First-principles data

aqueous cleavage of the Al-O bond of [Al(OH)3-OSi(OH)3]⁻ (a cluster model of a silicate of Al) by H2O2 (keeping its O-O bond), 3 additional explicit water molecules, 1 M etchant, pathway in which the metal first binds the incoming group by r²SCAN-D4/SMD//B3LYP-D4 (remark: this method missed its lab check; includes the metal's uptake of water; the metal may hold too few waters; forms with a further bridge, which can be much lower, were left out) → reactant-complex free energy at 25 °C, referenced to the free reactants -14.4 kJ/mol, free energy of activation from the separated reactants to the first transition state at 25 °C (Al–O bond formation with 3 hydrogen transfers) 43.0 kJ/mol, ΔG of the first intermediate (bond unbroken, new non-aqua ligand on the metal) vs. separated reactants at 25 °C -4.4 kJ/mol, G_rel of the 2nd TS (2 H transfers, T = 25 °C, zero at isolated reactants) 43.5 kJ/mol, ΔG of the second intermediate vs. separated reactants (bond intact, new ligand other than H2O on the metal, 25 °C) 35.6 kJ/mol, G(product complex) − G(separated reactants) at 25 °C 14.9 kJ/mol
Cu(111) (clean) vs. a-SiO₂ (4.1 OH nm⁻²), initial uptake of tetrakis(ethylmethylamido)hafnium after the inhibitor acetylacetone (enol) (100 Pa; a layer with a one-molecule gap in each cell wherever it stays), precursor pressure of 10 Pa by transition-state theory on rev-vdW-DF2//r²SCAN+rVV10 (no better than guessing on published processes) (remark: this method missed its lab check on sticking probabilities; first steps on ideal surfaces, not a film's selectivity; one patch of a glass that a learned potential made; the slab has a lower form; this approach missed its lab check on selectivity; uptake on Cu(111) is rough; uptake on SiO2 may be too high) → log10(R_Cu(111)/R_SiO₂) for uptake at 150 °C 0.0, log10(R_Cu(111)/R_SiO₂) for uptake at 250 °C -0.4, log10(R_Cu(111)/R_SiO₂) for uptake at 350 °C -1.5